First-principles data

Q: What does hybrid DFT (HSE06) give for InSi₅ [P4/mmm, no. 123]?
A: The mean atomic volume is 16.7 A^3/atom.

Task: estimate the Stillinger-Weber (force field) result for Hg3Zn2S4Te [R3m].
Answer: Voigt–Reuss–Hill shear modulus 27.67 GPa, Hill Young's modulus E_H 74.48 GPa, elastic constant C11 129.1 GPa, elastic constant C12 65.05 GPa, elastic constant C13 55.73 GPa and elastic constant C33 115.7 GPa

Task: estimate the DFT (PBEsol) result for MgZn₂WN₄ [I-42m, no. 121].
Answer: bulk modulus K 149 GPa

Q: What does DFT (LDA) give for CuIn3P2Se2 [P-4m2]?
A: The bulk modulus K is 71 GPa.

Task: estimate the PET-OMat-S (machine-learned potential) result for PtAg5 [P-6m2].
Answer: Voigt–Reuss–Hill shear modulus 35.44 GPa, Hill Young's modulus E_H 95.79 GPa, elastic constant C11 170.7 GPa, elastic constant C12 93.46 GPa, elastic constant C13 68.61 GPa and elastic constant C33 167.4 GPa

Q: What does hybrid DFT (HSE06) give for NaLiAu₂Pb₂Te₄ [P2, no. 3] (-1% uniaxial strain along [100])?
A: The calculated direct band gap is 2.033 eV, the energy difference ΔE with respect to the unstrained lattice is 0.290 meV per atom and the uniaxial normal stress (compression negative) is -0.305 GPa.

Q: What does PET-MAD-S 1.6 (machine-learned potential) give for In₃PAsBi [Imm2, no. 44]?
A: The bulk modulus K is 51 GPa.

Q: What does hybrid DFT (HSE06) give for Sr₂MnPbTe₄ [P2/m, no. 10]?
A: The formation energy from the elements is -1.20 eV atom⁻¹.